formula & space group & system & method & result \\
\hline
SnGeSi6 & Cm & -0.8% biaxial strain in the (010) plane & PET-MAD-S 1.6 (machine-learned potential) & strain energy E_s 1.550 meV atom⁻¹; ⟨σ_∥⟩ (tension positive) -1.368 GPa \\
HfN6Ti2Zr3 & P-3m1 & +1% uniaxial strain along [11-20] & SevenNet-l3i5 (machine-learned potential) & strain energy E_s 1.015 meV atom⁻¹; uniaxial stress (tension positive) 2.861 GPa \\
Ga2O4Sn & Ama2 & +4.5% shear strain between [001] and [100] & PET-OMat-S+D3(BJ) (machine-learned potential) & strain energy E_s 3.322 meV atom⁻¹; τ 1.562 GPa \\
HfTiN2 & Pmmn & -0.75% biaxial strain in the (001) plane & PET-OMAD-S (machine-learned potential) & strain energy E_s 1.998 meV atom⁻¹; ⟨σ_∥⟩ (tension positive) -4.105 GPa \\
HgZnTe2 & R3m & -1.2% biaxial strain in the (0001) plane & Stillinger-Weber (force field) & strain energy E_s 2.334 meV atom⁻¹; ⟨σ_∥⟩ (tension positive) -1.004 GPa \\
Ga5InN6 & Cm & -1% biaxial strain in the (001) plane & DFT-PBEsol & strain energy E_s 2.877 meV atom⁻¹; ⟨σ_∥⟩ (tension positive) -3.423 GPa \\
Hf2N4NbTi & Pmmm & -1% biaxial strain in the (100) plane & PET-OMat-S (machine-learned potential) & strain energy E_s 3.255 meV atom⁻¹; ⟨σ_∥⟩ (tension positive) -4.815 GPa \\
HfO6SnSr2 & P4/m & +2% biaxial strain in the (001) plane & DFT-PBEsol & strain energy E_s 9.352 meV atom⁻¹; ⟨σ_∥⟩ (tension positive) 5.633 GPa \\